Calculated properties

We ran DFT-r2SCAN on a Co interstitial defect (Co_i) in cubic BN (remark: a lower state may be missing) and found that its μ_Co in the PAW sphere at defect charge state q = +1 is 1.56 μ_B and its μ_Co in the PAW sphere at defect charge state q = 0 is 0.95 μ_B.
We ran DFT-r2SCAN on a Co interstitial defect (Co_i) in bixbyite In2O3 [Ia-3] (remark: a lower state may be missing) and found that its μ_Co in the PAW sphere at defect charge state q = +1 is 1.99 μ_B.
We ran DFT-r2SCAN on interstitial Co in InAl7N8 [Cm] (an ordered alloy) (remark: a lower state may be missing) and found that its μ_Co in the PAW sphere at defect charge state q = +1 is 1.76 μ_B and its μ_Co in the PAW sphere at defect charge state q = 0 is 0.92 μ_B.
We ran r²SCAN+rVV10 on a Co interstitial defect (Co_i) in AsGeSe [Pnna] (remark: a lower state may be missing) and found that its μ_Co in the PAW sphere at defect charge state q = 0 is 1.22 μ_B.